{"compound": "(11-20)-oriented Hf2Mg3 surface", "space_group": "R-3m", "system": "thickness t = 9.5 Å", "method": "hybrid DFT (HSE06)", "average DOS within approximately ±0.2 eV of the Fermi level [states/eV per atom]": 0.576}